Calculated properties

Q: What does RPBE//rev-vdW-DF2 give for CH3CHCHCCH adsorbed on Mo(321) (remark: the same calculation in rev-vdW-DF2 missed its lab check on binding energies)?
A: The adsorption Gibbs free energy ΔG_ads(T, p) at T = 200 °C and p = 10 Pa, harmonic approximation is -1.58 eV, the adsorption Gibbs free energy ΔG_ads(T, p) at T = 300 °C and p = 10 Pa, harmonic approximation is -1.26 eV and the adsorption Gibbs free energy ΔG_ads(T, p) at T = 400 °C and p = 10 Pa, harmonic approximation is -0.95 eV.